Computed values

| Formula | Symmetry | Case | Theory | Remark | Surface energy γ [J m-2] |
|---|---|---|---|---|---|
| SrPt5 | P6/mmm | (11-20) surface | r2SCAN meta-GGA | - | 1.7 |
| C$_4$Ga$_4$Si | P6$_3$mc | (20-21) face | r2SCAN meta-GGA | may be polar | 1.7 |
| Sc5Pt3 | P63/mcm | (0001) surface | r2SCAN meta-GGA | - | 1.2 |
| AuPN2 | I-42d | (301) surface | r2SCAN meta-GGA | perhaps lowered by a distortion | 0.6 |
| SrHfO3 | Pnma | (121) surface | r2SCAN+rVV10 | - | 1.6 |
| As$_7$Ca$_8$F$_8$GeMg$_8$O$_{32}$ | C2 | (100) face | r2SCAN meta-GGA | - | 1.0 |
| double perovskite Ba$_2$NbO$_6$Sc | - | (210) face | r2SCAN meta-GGA | - | 1.3 |
| F$_2$O$_5$S$_2$ | P-42$_1$c | (102) face | r2SCAN+rVV10 | - | 0.1 |
| GaGe$_2$NaO$_6$ | C2/c | (100) face | r2SCAN+rVV10 | - | 1.0 |
| Ir-Pt compound Ir$_2$Pt | P-3m1 | (01-12) face | r2SCAN meta-GGA | - | 2.4 |
| K$_5$CuAs$_2$ (potassium copper arsenide) | P6$_3$/mmc | (10-10) face | r2SCAN+rVV10 | - | 0.3 |
| La-Au compound La$_3$Au$_4$ | R-3 | (4-3-11) face | r2SCAN meta-GGA | - | 0.9 |
| Ti$_6$AlSb (titanium aluminum antimonide) | Pm-3 | (221) face | DFT (PBEsol) | - | 1.9 |
| ScB3O6 | Ibam | (010) surface | r2SCAN meta-GGA | - | 0.5 |
| wolframite-type MgMoO4 | P2/c | (111) surface | r2SCAN meta-GGA | - | 0.8 |
| Ni₂TbSb₂ (1 1 3) | P4/nmm | ISPIN = 1 | r2SCAN meta-GGA | - | 0.9 |
| Zr6PtSb2 | P-62m | (10-10) surface | r2SCAN meta-GGA | - | 1.6 |
| VFe$_2$B$_4$ (vanadium iron boride) | Immm | (110) face | r2SCAN meta-GGA | - | 2.5 |
| HfSn$_{15}$H$_{64}$ (hafnium tin hydride) | P1 | (01-1) face | r2SCAN+rVV10 | perhaps lowered by a distortion | 0.1 |
| Nb$_3$SnC (niobium tin carbide) | Cmcm | (011) face | r2SCAN meta-GGA | - | 2.0 |
| Hf$_5$Si$_4$ (hafnium silicide) | P4$_1$2$_1$2 | (110) face | r2SCAN meta-GGA | - | 2.0 |
| V$_3$C$_2$ (vanadium carbide) | Cmcm | (023) face | r2SCAN+rVV10 | - | 3.0 |
| Ca3Al2O6 | R-3 | (01-12) surface | r2SCAN meta-GGA | - | 1.2 |
| Te17Se12 | P1 | (10-2) surface | r2SCAN+rVV10 | perhaps lowered by a distortion | 0.3 |
| Ta6Zn7 | R-3m | (10-14) surface | r2SCAN meta-GGA | - | 2.5 |
| Sc3Ni2Al4 | P-6 | (21-30) surface, no spin | r2SCAN meta-GGA | - | 1.8 |
| MgO$_3$Se | Pnma | (001) face | r2SCAN meta-GGA | - | 0.3 |
| YMg$_2$Si$_2$ (yttrium magnesium silicide) | P-3m1 | (10-13) face | r2SCAN meta-GGA | - | 0.9 |
| Ca$_7$Cu$_{16}$MgS$_{16}$ (calcium copper magnesium sulfide) | P-3m1 | (0001) face | r2SCAN meta-GGA | - | 0.4 |
| Ba5Al2Si2 | Immm | (001) surface | r2SCAN meta-GGA | - | 0.3 |
| IrGe32Si31 | P-43m | (110) surface | r2SCAN meta-GGA | - | 1.3 |
| Sb$_{16}$Si$_7$TiZn$_8$ | I-4 | (122) face | r2SCAN meta-GGA | may be polar | 0.7 |